First-principles data

- SiGe in P6_3/mmc, no. 194: DFT-LDA D(E) averaged from about 0.2 eV below to about 0.2 eV above E_F 0.356 states/eV per atom, Fermi-surface average of v_F 11.21 10⁵ m/s, Voigt–Reuss–Hill shear modulus 31.92 GPa, isotropic Young's modulus in the Voigt–Reuss–Hill (VRH) scheme 85.03 GPa, total energy with respect to the Imm2 structure 337.1 meV per atom, Poisson's ratio (Voigt–Reuss–Hill average) 0.332
- NiIrCl6 in C2: DFT-LDA net magnetization 0.13 μ_B/atom